Simulation summary

| formula | system | theory | remark | result |
|---|---|---|---|---|
| WSi₂(112) (tetragonal, Si termination) with Pt on one top-plane Si site | - | rev-vdW-DF2 | metastable, as the impurity lies lower away from the site | height h of Pt above the top atoms of the bare surface 0.05 angstrom; distance of Pt from the ideal lattice position 0.59 angstrom; shortest Pt–Si distance 2.33 angstrom; shortest Pt–W distance 2.70 angstrom; partial charge on Pt from Bader analysis -0.95 e; greatest distance moved by a host atom 0.36 angstrom |
| Pt in place of one Al atom in the top plane of the Al/Rh-terminated RhAl(110) surface | - | rev-vdW-DF2 | - | height h of Pt above the top atoms of the bare surface 0.07 angstrom; distance of Pt from the ideal lattice position 0.07 angstrom; shortest Pt–Rh distance 2.68 angstrom; shortest Pt–Al distance 2.82 angstrom; partial charge on Pt from Bader analysis -0.66 e; greatest distance moved by a host atom 0.17 angstrom |
| single Pt dopant replacing a host atom 3.7 Å under the Cu(110) surface | - | rev-vdW-DF2 | - | height h of Pt above the top atoms of the bare surface -3.72 angstrom; distance of Pt from the ideal lattice position 0.02 angstrom; shortest Pt–Cu distance 2.58 angstrom; partial charge on Pt from Bader analysis -0.63 e; greatest distance moved by a host atom 0.07 angstrom |
| substitutional Pt at a top-layer Si site of Co/Si-terminated CoSi(100) | - | rev-vdW-DF2 | - | height h of Pt above the top atoms of the bare surface 0.22 angstrom; distance of Pt from the ideal lattice position 0.29 angstrom; shortest Pt–Co distance 2.46 angstrom; shortest Pt–Si distance 2.59 angstrom; partial charge on Pt from Bader analysis -0.59 e; greatest distance moved by a host atom 0.15 angstrom |
| single Pt dopant replacing a host atom 1.5 Å under the W(100) surface | - | rev-vdW-DF2 | - | height h of Pt above the top atoms of the bare surface -1.00 angstrom; distance of Pt from the ideal lattice position 0.47 angstrom; shortest Pt–W distance 2.80 angstrom; partial charge on Pt from Bader analysis -1.05 e; greatest distance moved by a host atom 0.61 angstrom |
| Si-terminated PtSi(011) slab with one Pt atom substituted for Si in its uppermost atomic plane | c > a > b cell setting | rev-vdW-DF2 | - | height h of Pt above the top atoms of the bare surface 0.06 angstrom; distance of Pt from the ideal lattice position 0.16 angstrom; shortest Pt–Si distance 2.36 angstrom; Pt–Pt separation to the closest platinum atom 2.70 angstrom; partial charge on Pt from Bader analysis -0.46 e; greatest distance moved by a host atom 0.38 angstrom |
| one platinum atom replacing silicon 4.2 Å into CsCl-type RuSi from the (110) facet terminated by ruthenium and silicon | - | rev-vdW-DF2 | - | height h of Pt above the top atoms of the bare surface -4.21 angstrom; distance of Pt from the ideal lattice position 0.01 angstrom; shortest Pt–Ru distance 2.57 angstrom; shortest Pt–Si distance 2.92 angstrom; partial charge on Pt from Bader analysis -0.45 e; greatest distance moved by a host atom 0.10 angstrom |
| one Pt solute atom at a top-plane substitutional site of the Rh(211) stepped surface | - | rev-vdW-DF2 | - | height h of Pt above the top atoms of the bare surface 0.05 angstrom; distance of Pt from the ideal lattice position 0.05 angstrom; shortest Pt–Rh distance 2.67 angstrom; partial charge on Pt from Bader analysis -0.30 e; greatest distance moved by a host atom 0.02 angstrom |
| Pt in place of one Si atom 4.5 Å below the Si-terminated IrSi(011) surface | axes b < a < c | rev-vdW-DF2 | a whole plane shifted sideways, so it may depend on the slab's size | height h of Pt above the top atoms of the bare surface -4.44 angstrom; distance of Pt from the ideal lattice position 0.59 angstrom; shortest Pt–Ir distance 2.56 angstrom; shortest Pt–Si distance 2.69 angstrom; partial charge on Pt from Bader analysis -0.26 e; greatest distance moved by a host atom 0.74 angstrom |
| Pt substituting for one Al atom at a depth of 2.1 Å in Al/Co-terminated CoAl(110) | - | rev-vdW-DF2 | - | height h of Pt above the top atoms of the bare surface -2.07 angstrom; distance of Pt from the ideal lattice position 0.05 angstrom; shortest Pt–Co distance 2.46 angstrom; shortest Pt–Al distance 2.83 angstrom; partial charge on Pt from Bader analysis -1.11 e; greatest distance moved by a host atom 0.13 angstrom |
| Pt in place of one Pd atom 2.3 Å below the Pd(111) surface | - | rev-vdW-DF2 | - | height h of Pt above the top atoms of the bare surface -2.26 angstrom; distance of Pt from the ideal lattice position 0.01 angstrom; shortest Pt–Pd distance 2.75 angstrom; partial charge on Pt from Bader analysis -0.13 e; greatest distance moved by a host atom 0.02 angstrom |
| Pt substituting for one Ta atom at a depth of 1.2 Å in Si-terminated TaSi₂(101̄2) | - | rev-vdW-DF2 | - | height h of Pt above the top atoms of the bare surface -1.47 angstrom; distance of Pt from the ideal lattice position 0.28 angstrom; shortest Pt–Si distance 2.47 angstrom; shortest Pt–Ta distance 2.99 angstrom; partial charge on Pt from Bader analysis -1.23 e; greatest distance moved by a host atom 0.60 angstrom |